Simulation summary

Si, interstitial titanium, charge +1, spin 3/2, about Td symmetry, nucleus: Si with 4 Si at 2.36 Å, 6.1 Å from the atom with the most spin, mean of 24 alike
functional: r²SCAN on HSE06 geometries
remark: the isotropic part lacks core polarization
isotropic ²⁹Si hyperfine coupling a: -2.01 MHz
axial ²⁹Si hyperfine coupling b (A∥ = a + 2b): -0.24 MHz